Task: estimate the DFT-LDA result for ordered Ge1.5Si1.5N4 [Imm2] (biaxially strained by +3% in the (001) plane).
Answer: calculated minimum vertical band gap 1.816 eV

Task: estimate the PET-OMat-S (machine-learned potential) result for AlB4Sc [Pmmm].
Answer: bulk modulus K 182 GPa